Relaxed structures from a DFT study of interstitial H near the interface of amorphous La2O3 on amorphous SiO2

They can include metastable forms and reference structures, such as a clean host or a free molecule. Learned potentials proposed many of the starting structures, and made any amorphous part.

A periodic cell (HLa36O124Si35, charge -1), relaxed in r2SCAN:
196
Lattice="11 0 0 0 11 0 0 0 26.0342" pbc="T T T"
Si 1.39 3.909 0.018
O 4.691 5.759 0.108
La 4.912 10.53 0.066
O 0.951 8.209 0.329
La 1.339 0.886 0.435
O 5.542 8.204 0.424
O 7.442 10.754 0.631
La 8.752 2.984 0.745
O 9.998 0.408 0.836
O 2.752 3.356 0.787
O 0.143 3.304 0.862
La 10.322 6.455 0.866
O 3.015 10.489 1.088
La 2.828 7.081 1.365
O 6.001 3.283 1.537
O 8.795 4.967 2.176
La 7.228 9.015 2.497
O 5.376 10.632 2.464
O 0.908 6.129 2.556
O 9.51 8.3 2.564
La 6.422 5.353 2.666
O 8.573 2.044 2.844
O 1.282 0.955 2.923
O 4.077 5.758 2.937
La 10.05 0.05 3.274
La 2.693 3.864 3.261
La 6.303 1.63 3.392
O 2.709 8.314 3.375
La 3.131 10.629 3.465
O 6.365 7.497 4.029
O 3.954 2.22 4.149
La 9.57 3.926 4.211
La 0.187 7.582 4.185
O 7.944 10.235 4.427
O 6.877 4.082 4.469
O 0.967 3.715 4.816
O 0.344 9.863 4.884
O 10.131 1.668 5.023
La 4.003 7.158 4.951
O 3.551 4.951 5.612
O 9.957 5.818 5.624
La 1.289 1.55 5.676
O 6.325 1.471 5.733
O 3.022 10.68 5.973
O 1.781 7.369 6.086
La 7.411 8.492 6.08
La 5.302 3.504 6.163
La 8.452 0.959 6.416
La 1.417 5.131 6.74
O 5.25 8.156 6.867
La 1.294 9.464 7.04
O 8.731 3.077 7.551
O 7.361 10.286 7.633
O 1.512 2.763 7.665
La 4.845 10.539 7.68
O 10.568 0.172 7.757
La 8.789 5.587 7.783
O 8.853 7.904 7.836
O 6.254 4.938 8.044
O 4.997 2.001 8.286
O 10.903 5.194 8.595
O 2.781 9.944 8.661
O 2.889 5.375 8.844
La 4.823 6.775 9.018
La 10.567 2.725 9.115
La 7.007 2.923 9.234
La 9.286 9.804 9.168
La 3.15 2.923 9.361
O 5.159 9.114 9.784
O 8.852 1.338 10.035
O 8.537 4.515 10.113
La 1.154 6.037 10.432
O 0.137 8.561 10.52
O 1.119 3.632 10.709
O 2.611 1.2 10.912
La 2.821 9.788 10.876
O 6.115 6.557 11.092
O 3.177 7.255 11.113
O 8.486 9.807 11.42
O 4.137 3.789 11.519
O 6.497 2.388 11.553
La 6.352 8.838 11.665
La 8.021 5.331 12.106
La 8.495 1.124 12.23
Si 5.362 3.159 12.4
O 4.825 10.527 12.421
La 1.968 2.567 12.563
O 10.637 6.235 12.634
La 10.279 8.732 12.648
La 4.233 6.085 12.768
O 10.993 1.412 12.991
O 1.556 9.681 13.079
O 8.845 3.346 13.213
O 5.987 4.428 13.174
O 1.926 5.048 13.177
O 8.163 7.584 13.33
O 4.599 2.069 13.388
Si 4.737 0.462 13.709
Si 0.554 5.61 13.82
O 5.656 7.703 13.865
O 9.493 10.656 14.027
Si 10.588 0.758 14.433
O 3.344 0.183 14.498
Si 2.051 10.186 14.516
O 6.108 0.308 14.605
Si 7.111 7.721 14.567
Si 9.445 3.472 14.698
O 10.745 4.471 14.665
O 0.93 6.825 14.898
O 0.874 0.095 15.21
O 9.938 2.025 15.272
O 3.5 6.336 15.391
O 2.495 8.882 15.388
O 7.353 9.11 15.382
O 8.258 4.067 15.645
O 7.39 6.542 15.647
Si 2.211 7.342 15.745
Si 6.722 10.495 15.887
O 5.608 4.718 16.116
Si 7.207 5.095 16.326
Si 4.218 5.391 16.568
O 7.84 0.367 16.664
O 5.487 10.217 16.896
O 3.081 4.305 16.953
O 2.087 7.288 17.362
O 0.872 3.044 17.766
O 4.498 6.393 17.808
O 7.534 5.136 17.911
Si 8.276 1.152 18.011
O 9.879 1.376 18.105
O 7.504 2.564 18.12
Si 2.357 3.523 18.179
Si 3.355 7.398 18.394
Si 5.199 9.864 18.442
O 3.312 2.259 18.485
O 3.925 8.886 18.49
Si 10.678 2.615 18.791
Si 7.982 3.923 18.907
O 9.616 3.824 18.991
O 6.523 9.152 19.094
O 4.818 0.213 19.244
O 7.878 0.327 19.334
O 2.12 4.468 19.476
Si 3.722 1.294 19.719
O 2.922 6.914 19.843
Si 7.622 9.913 20.029
O 2.402 0.51 20.235
O 0.362 2.193 20.207
O 7.264 4.043 20.331
O 9.059 9.183 20.263
Si 2.645 5.51 20.593
O 4.316 2.221 20.886
Si 1.091 1.016 21.057
O 0.035 10.808 21.136
O 4.014 4.891 21.169
O 0.398 8.215 21.219
Si 10.292 9.399 21.327
O 6.87 10.159 21.434
H 9.163 4.129 21.655
O 1.569 5.915 21.753
Si 4.534 3.507 21.85
Si 7.719 3.866 21.966
Si 1.4 7.464 22.26
O 2.947 8.031 22.284
O 5.996 3.584 22.411
O 1.636 1.527 22.497
O 8.083 2.318 22.573
O 9.609 9.417 22.78
Si 6.356 10.064 22.93
O 3.528 3.313 23.143
O 7.639 5.155 23.055
O 4.807 9.642 23.122
Si 3.931 8.33 23.513
O 6.394 0.498 23.671
Si 2.475 2.193 23.718
O 0.873 7.768 23.756
O 7.233 8.985 23.756
Si 7.57 1.632 23.914
O 9.121 7.114 24.001
O 4.98 7.184 23.958
Si 8.824 8.682 23.957
Si 8.277 5.756 24.366
O 8.811 0.821 24.622
O 1.385 2.999 24.64
O 0.983 10.346 24.732
O 3.37 1.325 24.758
O 3.064 8.674 24.855
Si 1.359 8.833 24.943
O 6.991 2.618 25.04
O 9.216 4.87 25.294
O 7.094 6.32 25.39
O 9.23 9.278 25.403
Si 5.586 6.918 25.468
La 4.877 3.494 25.591
O 1.41 5.489 25.895
Si 8.864 10.797 25.909

A periodic cell (HLa36O124Si35, charge +1), relaxed in r2SCAN:
196
Lattice="11 0 0 0 11 0 0 0 26.0342" pbc="T T T"
O 3.896 1.079 0.006
Si 1.306 3.982 0.13
La 5.262 10.373 0.072
La 1.49 0.987 0.368
O 5.775 7.933 0.399
O 1.053 8.234 0.411
O 7.586 10.745 0.617
O 10.124 0.433 0.748
La 8.735 2.992 0.753
O 2.697 3.622 0.908
La 10.284 6.512 0.865
O 0.129 3.281 0.98
La 2.844 6.796 1.358
O 6.149 3.215 1.566
O 8.812 4.995 2.141
O 5.298 10.436 2.387
O 0.889 6.04 2.548
O 9.586 8.3 2.537
La 7.303 8.893 2.541
O 1.47 0.722 2.66
La 6.49 5.269 2.726
O 8.645 1.99 2.811
O 4.147 5.648 2.966
La 10.145 0.012 3.208
O 2.823 8.252 3.29
La 6.372 1.498 3.375
La 2.775 3.731 3.396
La 3.134 10.561 3.699
O 4.07 2.053 4.088
O 6.459 7.423 4.081
La 9.69 3.888 4.167
La 0.291 7.556 4.16
O 7.984 10.217 4.345
O 7.005 3.99 4.496
O 0.552 9.862 4.807
O 1.029 3.572 4.913
La 4.085 7.081 4.94
O 10.178 1.585 4.969
O 3.617 4.846 5.607
O 10.081 5.766 5.591
O 6.361 1.391 5.709
La 1.202 1.454 5.963
O 1.878 7.31 6.02
O 3.051 10.672 6.037
La 7.449 8.53 6.118
La 5.412 3.454 6.187
La 8.498 0.992 6.421
La 1.466 5.095 6.765
O 5.286 8.172 6.856
La 1.33 9.329 7.073
O 8.776 3.088 7.539
O 10.656 0.129 7.639
La 8.842 5.599 7.734
O 7.418 10.312 7.654
O 1.482 2.794 7.801
O 8.959 7.936 7.789
La 4.895 10.528 7.751
O 6.32 4.944 8.035
O 5.029 2.017 8.282
O 10.939 5.275 8.603
O 2.804 9.81 8.659
O 2.926 5.429 8.843
La 4.862 6.812 9.044
La 7.047 2.943 9.243
La 9.341 9.842 9.184
La 10.562 2.874 9.275
La 3.197 2.979 9.407
O 5.233 9.139 9.772
O 8.889 1.345 10.041
O 8.622 4.497 10.115
La 1.199 6.123 10.448
O 0.196 8.648 10.53
O 1.171 3.731 10.759
O 2.598 1.246 10.901
La 2.778 9.822 10.9
O 6.159 6.591 11.101
O 3.219 7.31 11.142
O 8.505 9.824 11.425
O 6.508 2.435 11.546
O 4.149 3.842 11.544
La 6.362 8.872 11.698
La 8.046 5.376 12.107
La 8.494 1.154 12.249
Si 5.384 3.206 12.41
O 4.793 10.557 12.393
La 1.994 2.612 12.598
O 10.644 6.275 12.598
La 10.285 8.776 12.681
La 4.246 6.119 12.809
O 10.982 1.498 12.989
O 1.545 9.748 13.092
O 6.011 4.473 13.184
O 1.921 5.084 13.221
O 8.787 3.391 13.257
O 4.616 2.105 13.38
O 8.185 7.613 13.382
Si 4.737 0.494 13.681
Si 0.532 5.659 13.814
O 5.676 7.719 13.904
O 9.51 10.717 14.033
Si 10.595 0.835 14.435
O 3.357 0.231 14.497
O 6.129 0.317 14.54
Si 2.051 10.254 14.526
Si 7.127 7.751 14.615
Si 9.412 3.53 14.731
O 10.686 4.561 14.672
O 0.891 6.908 14.863
O 0.889 0.19 15.209
O 9.942 2.09 15.283
O 3.46 6.398 15.385
O 2.473 8.947 15.401
O 7.345 9.147 15.43
O 8.244 4.095 15.733
O 7.411 6.588 15.717
Si 2.166 7.404 15.726
Si 6.705 10.55 15.864
O 5.583 4.795 16.116
Si 7.181 5.14 16.37
O 7.803 0.456 16.632
Si 4.192 5.47 16.562
O 5.454 10.344 16.871
O 3.081 4.362 16.961
O 2.026 7.328 17.344
O 0.8 3.188 17.689
O 4.46 6.489 17.794
Si 8.235 1.181 18.003
O 9.826 1.461 18.039
O 7.429 5.147 17.986
O 7.43 2.57 18.224
Si 2.279 3.631 18.159
Si 3.309 7.505 18.34
O 3.829 9.009 18.389
Si 5.117 9.964 18.396
O 3.16 2.34 18.561
Si 10.63 2.696 18.703
Si 7.945 3.94 18.935
O 9.569 3.889 19.004
O 6.405 9.203 19.071
O 4.728 0.296 19.233
O 7.893 0.298 19.305
O 2.017 4.632 19.422
Si 3.622 1.345 19.746
O 2.925 7.067 19.826
Si 7.555 9.896 19.987
O 0.341 2.248 20.086
O 8.96 9.1 20.224
O 2.337 0.553 20.336
O 7.352 4.04 20.444
Si 2.592 5.66 20.517
O 4.286 2.279 20.894
Si 0.927 1.044 20.987
O 10.835 10.868 20.96
O 3.91 4.96 21.128
O 0.408 8.345 21.198
Si 10.2 9.424 21.244
O 6.843 10.164 21.418
O 1.561 6.108 21.716
Si 4.265 3.564 21.86
Si 7.291 3.78 22.035
Si 1.41 7.652 22.262
O 2.952 8.181 22.312
H 0.691 4.894 22.397
O 1.253 1.546 22.499
O 7.957 2.352 22.474
O 5.722 3.725 22.533
O 0.479 3.962 22.549
O 9.572 9.417 22.723
O 8.01 4.987 22.814
Si 6.362 10.088 22.922
O 3.16 3.343 23.039
Si 1.55 2.976 23.199
O 4.823 9.691 23.197
Si 3.963 8.359 23.547
O 6.416 0.529 23.658
O 0.882 7.856 23.777
O 7.237 9.039 23.792
Si 7.608 1.636 23.895
O 9.04 7.092 23.946
O 4.994 7.173 23.886
Si 8.823 8.674 23.919
Si 8.35 5.634 24.255
O 8.865 0.814 24.536
O 1.392 2.943 24.812
O 1.186 10.368 24.806
O 3.144 8.627 24.942
O 7.058 2.675 24.963
Si 1.442 8.829 25.015
O 6.983 5.945 25.089
O 9.31 4.849 25.238
O 9.331 9.273 25.337
Si 5.587 6.719 25.369
La 4.815 3.247 25.75
O 1.23 5.525 25.812
Si 8.993 10.802 25.851
O 4.588 5.633 26.001

A periodic cell (HLa36O124Si35, net moment 1 μB), relaxed in r2SCAN:
196
Lattice="11 0 0 0 11 0 0 0 26.0342" pbc="T T T"
O 4.56 5.793 0.005
Si 1.416 3.854 0.072
La 4.906 10.429 0.114
O 0.969 8.144 0.341
O 5.783 8.085 0.285
La 1.359 0.831 0.556
O 7.419 10.863 0.597
O 9.983 0.437 0.826
La 8.735 2.974 0.773
O 0.146 3.265 0.887
O 2.768 3.363 0.89
La 10.37 6.39 0.886
O 3.005 10.344 1.151
La 2.84 7.017 1.399
O 6.185 3.264 1.567
O 8.818 4.968 2.19
La 7.282 8.96 2.446
O 5.4 10.54 2.467
O 0.948 6.054 2.583
O 9.547 8.301 2.589
La 6.508 5.307 2.831
O 8.635 2.029 2.854
O 4.145 5.709 2.939
O 1.326 0.913 2.984
La 10.058 0.013 3.305
La 2.729 3.817 3.348
La 6.388 1.505 3.434
O 2.72 8.256 3.423
La 3.161 10.576 3.523
O 6.426 7.487 4.031
O 4.124 2.225 4.103
La 9.655 3.878 4.219
La 0.228 7.55 4.209
O 7.921 10.28 4.343
O 7.012 4.024 4.587
O 1 3.618 4.894
O 0.334 9.813 4.931
La 4.031 7.12 4.976
O 10.109 1.623 5.05
O 3.574 4.899 5.609
O 10.046 5.776 5.624
O 6.294 1.366 5.785
La 1.22 1.467 5.822
O 3.011 10.67 5.981
O 1.832 7.334 6.11
La 7.418 8.554 6.057
La 5.318 3.438 6.17
La 8.456 1.006 6.489
La 1.431 5.098 6.769
O 5.26 8.178 6.847
La 1.304 9.398 7.08
O 8.729 3.112 7.564
O 10.592 0.169 7.715
La 8.801 5.607 7.737
O 7.376 10.29 7.654
La 4.856 10.565 7.675
O 1.477 2.769 7.751
O 8.902 7.928 7.751
O 6.26 4.965 8.044
O 4.987 2.029 8.29
O 10.899 5.231 8.607
O 2.77 10.022 8.666
O 2.893 5.39 8.854
La 4.828 6.784 9.009
La 9.302 9.805 9.141
La 10.541 2.813 9.203
La 6.989 2.985 9.244
La 3.143 2.934 9.4
O 5.147 9.128 9.764
O 8.815 1.359 10.011
O 8.559 4.538 10.115
La 1.163 6.087 10.434
O 0.136 8.566 10.472
O 1.115 3.685 10.754
La 2.817 9.824 10.874
O 2.605 1.239 10.963
O 6.118 6.575 11.081
O 3.182 7.294 11.112
O 8.468 9.814 11.377
O 6.467 2.431 11.549
O 4.114 3.836 11.542
La 6.334 8.86 11.645
La 8.006 5.37 12.096
La 8.443 1.129 12.192
Si 5.343 3.201 12.412
O 4.814 10.568 12.383
La 1.948 2.606 12.598
O 10.652 6.286 12.647
La 10.259 8.749 12.61
La 4.22 6.122 12.776
O 10.965 1.377 12.905
O 1.532 9.645 13.067
O 8.828 3.372 13.169
O 5.978 4.465 13.187
O 1.939 5.092 13.207
O 8.153 7.622 13.328
O 4.58 2.104 13.393
Si 4.694 0.49 13.676
Si 0.56 5.651 13.832
O 5.647 7.737 13.863
O 9.446 10.647 13.985
Si 10.561 0.736 14.346
O 3.289 0.208 14.442
Si 2.02 10.185 14.492
O 6.034 0.305 14.601
O 10.735 4.483 14.627
Si 7.101 7.759 14.563
Si 9.422 3.501 14.651
O 0.926 6.826 14.955
O 0.832 0.102 15.161
O 9.913 2.022 15.171
O 3.51 6.376 15.425
O 2.477 8.912 15.4
O 7.322 9.139 15.401
O 8.222 4.081 15.604
O 7.394 6.577 15.643
Si 2.211 7.372 15.776
Si 6.613 10.491 15.887
O 5.618 4.752 16.151
Si 7.212 5.133 16.314
Si 4.224 5.424 16.592
O 7.655 0.419 16.699
O 5.365 10.161 16.87
O 3.101 4.321 16.965
O 2.101 7.332 17.395
Si 10.454 2.921 17.576
O 1.061 2.774 17.67
O 9.829 1.427 17.842
O 4.502 6.407 17.849
O 7.59 5.182 17.906
Si 8.231 1.191 17.985
O 7.512 2.634 18.183
Si 2.378 3.536 18.189
Si 3.352 7.397 18.448
Si 5.181 9.873 18.446
O 3.944 8.869 18.632
O 3.453 2.447 18.683
O 9.781 3.844 18.792
Si 8.146 3.982 18.848
O 6.578 9.245 19.032
O 4.811 0.241 19.226
O 1.867 4.553 19.346
O 7.963 0.416 19.363
Si 3.766 1.323 19.799
O 2.895 6.864 19.874
Si 7.647 9.988 20.012
O 2.393 0.61 20.266
O 9.087 9.278 20.27
O 7.731 4.121 20.395
H 10.931 2.697 20.489
Si 2.424 5.478 20.551
O 4.462 2.106 21.039
O 0.663 2.501 21.078
O 3.694 4.692 21.151
O 0.394 8.311 21.212
O 0.052 10.915 21.234
Si 1.234 1.01 21.344
Si 10.298 9.49 21.355
O 6.845 10.2 21.392
O 1.409 5.959 21.729
Si 4.418 3.474 21.895
Si 7.487 3.85 21.966
O 5.902 3.935 22.277
Si 1.351 7.513 22.256
O 2.898 8.059 22.257
O 8.018 2.384 22.454
O 2.004 1.133 22.767
O 8.182 5.022 22.813
O 9.588 9.427 22.795
Si 6.318 10.12 22.888
O 4.768 9.699 23.079
O 3.658 3.193 23.3
Si 3.904 8.371 23.464
O 6.395 0.577 23.586
O 7.19 9.049 23.726
O 4.956 7.21 23.837
O 0.839 7.797 23.76
Si 7.579 1.677 23.865
Si 2.653 2.042 23.924
Si 8.766 8.718 23.964
O 8.997 7.14 24.055
Si 8.335 5.667 24.287
O 8.815 0.873 24.568
O 1.49 2.861 24.731
O 3.069 8.674 24.836
O 0.979 10.336 24.824
O 7.026 2.757 24.895
O 3.564 1.291 25.028
O 6.887 5.915 25.014
Si 1.362 8.818 24.975
O 9.254 4.877 25.302
Si 5.565 6.826 25.32
O 9.175 9.325 25.403
La 4.931 3.509 25.774
O 1.404 5.425 25.879
Si 8.848 10.857 25.888

A periodic cell (HLa36O124Si35, charge +1), relaxed in HSE06:
196
Lattice="11 0 0 0 11 0 0 0 26.0342" pbc="T T T"
O 3.881 1.071 0.056
Si 1.318 3.96 0.141
La 5.244 10.368 0.105
La 1.461 0.974 0.366
O 5.695 7.939 0.398
O 1.082 8.196 0.393
O 7.56 10.716 0.633
O 10.097 0.404 0.785
La 8.726 3.004 0.779
O 0.12 3.214 0.912
La 10.297 6.508 0.889
O 2.681 3.628 0.973
La 2.848 6.777 1.375
O 6.152 3.239 1.612
O 8.838 4.963 2.188
O 5.304 10.452 2.414
O 9.563 8.258 2.545
O 1.454 0.669 2.643
O 0.9 6.066 2.567
La 7.301 8.907 2.581
O 8.639 1.993 2.833
La 6.518 5.278 2.775
O 4.167 5.639 2.982
La 10.153 0.012 3.228
O 2.878 8.254 3.288
La 6.36 1.502 3.383
La 2.796 3.744 3.444
La 3.116 10.546 3.69
O 4.09 2.072 4.094
O 6.444 7.433 4.101
La 9.657 3.861 4.209
La 0.251 7.531 4.177
O 7.991 10.188 4.372
O 7.035 4.051 4.546
O 0.564 9.826 4.781
O 1.03 3.555 4.938
La 4.068 7.069 4.937
O 10.176 1.567 4.99
O 3.612 4.839 5.62
O 10.082 5.754 5.611
O 6.411 1.442 5.69
La 1.185 1.464 5.989
O 1.856 7.294 6.013
O 3.04 10.694 6.026
La 7.383 8.536 6.147
La 5.425 3.466 6.194
La 8.498 0.97 6.442
La 1.457 5.093 6.773
O 5.227 8.177 6.877
La 1.361 9.339 7.035
O 10.631 0.006 7.598
O 8.77 3.067 7.551
La 8.832 5.583 7.73
O 7.374 10.316 7.659
O 1.442 2.784 7.823
O 8.831 7.891 7.818
La 4.862 10.529 7.774
O 6.32 4.927 8.039
O 5.017 2.028 8.271
O 10.931 5.285 8.606
O 2.773 9.886 8.669
O 2.926 5.431 8.838
La 4.85 6.799 9.056
La 7.043 2.934 9.232
La 9.329 9.791 9.168
La 10.543 2.927 9.306
La 3.18 2.973 9.4
O 5.172 9.151 9.797
O 8.909 1.353 10.03
O 8.61 4.488 10.113
La 1.199 6.133 10.444
O 0.108 8.581 10.5
O 1.182 3.739 10.755
O 2.631 1.254 10.906
La 2.838 9.844 10.895
O 6.151 6.598 11.09
O 3.212 7.295 11.134
O 8.481 9.823 11.402
O 6.508 2.421 11.526
O 4.155 3.835 11.522
La 6.366 8.864 11.69
La 8.032 5.371 12.094
La 8.511 1.162 12.213
Si 5.385 3.196 12.385
O 4.823 10.549 12.404
La 2.006 2.621 12.583
O 10.665 6.278 12.592
La 10.269 8.767 12.644
La 4.251 6.11 12.79
O -0.001 1.526 12.974
O 1.53 9.744 13.048
O 6.01 4.468 13.146
O 8.782 3.399 13.237
O 1.933 5.078 13.22
O 4.617 2.104 13.363
O 8.19 7.6 13.367
Si 4.732 0.497 13.68
Si 0.544 5.654 13.807
O 5.69 7.7 13.876
O 9.517 10.732 13.967
Si 10.594 0.842 14.4
O 3.328 0.236 14.451
Si 2.032 10.247 14.483
O 6.095 0.334 14.574
O 10.691 4.55 14.649
Si 7.133 7.749 14.598
Si 9.411 3.532 14.708
O 0.9 6.888 14.867
O 0.872 0.172 15.176
O 9.929 2.086 15.253
O 2.47 8.94 15.349
O 3.472 6.401 15.377
O 7.34 9.16 15.388
O 8.252 4.114 15.709
O 7.418 6.605 15.719
Si 2.175 7.405 15.708
Si 6.702 10.549 15.867
O 5.599 4.814 16.122
Si 7.198 5.153 16.369
O 7.803 0.457 16.627
Si 4.202 5.479 16.559
O 5.476 10.311 16.89
O 3.099 4.368 16.958
O 2.038 7.355 17.324
O 0.826 3.17 17.683
O 4.461 6.502 17.786
Si 8.25 1.181 17.992
O 9.841 1.459 18.023
O 7.46 5.144 17.981
O 7.458 2.572 18.23
Si 2.3 3.626 18.15
Si 3.309 7.515 18.331
O 3.839 9.011 18.407
Si 5.131 9.957 18.416
O 3.183 2.337 18.541
Si 10.651 2.686 18.692
Si 7.981 3.941 18.934
O 9.602 3.889 18.982
O 6.411 9.201 19.105
O 4.741 0.297 19.23
O 7.913 0.289 19.284
O 2.031 4.618 19.415
Si 3.644 1.356 19.736
O 2.906 7.064 19.803
Si 7.571 9.906 19.995
O 0.341 2.235 20.083
O 8.972 9.11 20.232
O 2.361 0.58 20.342
O 7.419 4.043 20.452
Si 2.6 5.659 20.501
O 4.322 2.301 20.861
Si 0.945 1.047 20.991
O 10.876 10.853 20.97
O 3.929 4.974 21.099
O 0.402 8.325 21.195
Si 10.215 9.422 21.25
O 6.874 10.212 21.421
O 1.575 6.098 21.706
Si 4.291 3.582 21.829
Si 7.317 3.795 22.044
Si 1.418 7.643 22.25
O 2.951 8.191 22.285
H 0.719 4.891 22.404
O 1.264 1.557 22.499
O 7.959 2.37 22.52
O 5.742 3.749 22.499
O 0.492 3.974 22.609
O 9.586 9.423 22.727
O 8.019 4.998 22.839
Si 6.369 10.105 22.915
O 3.181 3.349 22.993
Si 1.587 2.98 23.201
O 4.83 9.7 23.151
Si 3.961 8.383 23.518
O 6.414 0.532 23.676
O 0.904 7.85 23.765
O 7.239 9.045 23.768
Si 7.586 1.651 23.932
O 9.039 7.106 23.95
O 4.969 7.188 23.873
Si 8.822 8.686 23.914
Si 8.329 5.666 24.277
O 8.842 0.842 24.588
O 1.497 2.94 24.82
O 1.153 10.355 24.832
O 3.148 8.677 24.907
O 7.02 2.674 25.005
Si 1.45 8.821 25.006
O 6.959 5.997 25.085
O 9.261 4.89 25.292
O 9.312 9.285 25.333
Si 5.543 6.731 25.358
La 4.794 3.237 25.831
O 1.218 5.501 25.849
Si 8.968 10.798 25.876
O 4.554 5.625 25.968

A periodic cell (HLa36O124Si35, net moment 1 μB), relaxed in HSE06:
196
Lattice="11 0 0 0 11 0 0 0 26.0342" pbc="T T T"
Si 1.349 3.874 0.069
La 4.888 10.432 0.104
O 5.668 8.102 0.272
O 0.965 8.168 0.324
La 1.322 0.866 0.477
O 7.399 10.803 0.6
O 9.963 0.406 0.844
La 8.701 3.001 0.78
O 0.094 3.248 0.871
O 2.707 3.34 0.853
La 10.316 6.447 0.903
O 3.001 10.471 1.111
La 2.799 6.996 1.39
O 6.095 3.287 1.554
O 8.791 4.949 2.2
O 9.484 8.21 2.538
La 7.249 8.986 2.499
O 5.369 10.572 2.46
O 0.904 6.117 2.582
La 6.476 5.322 2.807
O 1.292 0.933 2.943
O 8.591 2.045 2.855
O 4.106 5.697 2.926
La 10.06 0.06 3.301
La 2.725 3.816 3.34
La 6.338 1.541 3.416
O 2.767 8.277 3.375
La 3.103 10.585 3.481
O 6.373 7.489 4.033
O 4.09 2.24 4.115
La 9.6 3.884 4.227
La 0.161 7.548 4.202
O 7.936 10.229 4.364
O 6.973 4.099 4.573
O 0.372 9.805 4.832
O 0.984 3.649 4.871
La 3.995 7.108 4.948
O 10.105 1.635 5.054
O 3.555 4.897 5.606
O 9.999 5.774 5.631
O 6.368 1.454 5.727
La 1.23 1.522 5.783
O 2.99 10.732 5.985
O 1.78 7.325 6.057
La 7.337 8.541 6.089
La 5.327 3.467 6.169
La 8.461 0.971 6.496
La 1.413 5.114 6.757
O 5.189 8.178 6.858
La 1.324 9.421 7.011
O 8.711 3.076 7.579
O 7.314 10.294 7.64
O 1.435 2.762 7.74
La 8.776 5.578 7.744
La 4.816 10.548 7.708
O 10.541 10.966 7.662
O 8.728 7.866 7.807
O 6.255 4.933 8.063
O 4.977 2.024 8.271
O 10.891 5.247 8.602
O 2.768 9.92 8.671
O 2.893 5.41 8.834
La 4.821 6.787 9.038
La 9.266 9.733 9.149
La 6.989 2.947 9.242
La 10.525 2.877 9.231
La 3.133 2.955 9.365
O 5.148 9.145 9.812
O 8.873 1.355 10.015
O 8.567 4.491 10.127
La 1.162 6.107 10.429
O 0.025 8.473 10.487
O 1.144 3.696 10.734
O 2.641 1.235 10.906
La 2.896 9.838 10.879
O 6.127 6.574 11.093
O 3.191 7.272 11.115
O 8.469 9.815 11.407
O 4.158 3.805 11.507
O 6.51 2.401 11.551
La 6.367 8.842 11.679
La 8.019 5.338 12.103
La 8.518 1.143 12.192
Si 5.374 3.172 12.392
O 4.863 10.54 12.431
La 1.996 2.6 12.562
O 10.684 6.255 12.641
La 10.265 8.735 12.626
La 4.248 6.094 12.762
O 0.015 1.475 12.987
O 1.546 9.691 13.036
O 8.828 3.369 13.227
O 5.995 4.444 13.162
O 1.966 5.054 13.211
O 8.188 7.578 13.349
O 4.604 2.088 13.379
Si 4.737 0.484 13.707
Si 0.585 5.618 13.829
O 5.69 7.683 13.87
O 9.506 10.697 13.966
Si 10.597 0.788 14.404
O 3.322 0.203 14.452
Si 2.04 10.192 14.473
O 6.08 0.343 14.636
Si 7.135 7.734 14.582
Si 9.457 3.49 14.697
O 10.761 4.476 14.653
O 0.954 6.816 14.921
O 0.864 0.091 15.177
O 9.941 2.038 15.266
O 2.505 8.891 15.338
O 3.535 6.357 15.415
O 7.35 9.148 15.365
O 8.299 4.108 15.674
O 7.432 6.593 15.703
Si 2.234 7.36 15.738
Si 6.71 10.518 15.892
O 5.668 4.77 16.187
Si 7.267 5.141 16.366
Si 4.254 5.424 16.593
O 7.821 0.399 16.676
O 5.484 10.223 16.904
O 3.141 4.307 16.961
O 2.102 7.341 17.353
O 0.993 2.889 17.729
O 4.495 6.422 17.843
Si 8.307 1.151 18.016
O 7.634 5.158 17.959
O 9.915 1.333 18.106
O 7.596 2.595 18.177
Si 2.401 3.536 18.176
Si 3.348 7.434 18.4
Si 5.205 9.877 18.447
O 3.927 8.913 18.528
O 3.42 2.373 18.625
Si 10.78 2.543 18.75
O 9.792 3.823 18.91
Si 8.173 3.94 18.883
O 6.532 9.159 19.077
O 4.85 0.233 19.254
O 7.878 0.346 19.336
O 1.984 4.538 19.388
Si 3.78 1.307 19.78
O 2.884 6.936 19.836
Si 7.618 9.926 20.013
O 0.397 2.16 20.206
O 9.059 9.217 20.243
O 2.451 0.531 20.269
O 7.664 4.06 20.411
Si 2.523 5.535 20.537
O 4.412 2.17 20.997
Si 1.127 1.003 21.086
O 3.85 4.819 21.102
O 0.339 8.213 21.206
O 0.066 10.803 21.178
Si 10.27 9.415 21.326
O 6.853 10.168 21.405
O 1.506 5.949 21.735
Si 4.41 3.527 21.867
Si 7.471 3.83 21.992
Si 1.354 7.499 22.249
O 2.873 8.115 22.234
O 5.893 3.863 22.352
O 1.664 1.533 22.521
O 8.03 2.387 22.509
H 10.709 3.891 22.527
O 8.134 5.033 22.82
O 9.559 9.416 22.764
Si 6.318 10.106 22.892
O 4.766 9.704 23.073
O 3.53 3.31 23.208
Si 3.878 8.394 23.448
O 6.396 0.559 23.591
O 7.177 9.034 23.736
Si 2.479 2.171 23.778
O 4.901 7.21 23.817
O 0.846 7.783 23.751
Si 7.559 1.67 23.899
Si 8.757 8.715 23.949
O 9 7.141 24.03
Si 8.301 5.694 24.286
O 8.794 0.883 24.611
O 1.381 2.967 24.684
O 3.38 1.316 24.808
O 3.052 8.707 24.818
O 0.957 10.341 24.774
O 6.969 2.72 24.937
O 6.865 5.989 25.008
Si 1.349 8.83 24.953
O 9.193 4.906 25.324
Si 5.507 6.839 25.302
O 9.179 9.325 25.377
La 4.853 3.493 25.744
O 1.351 5.447 25.936
Si 8.829 10.836 25.902
O 4.53 5.77 26.004
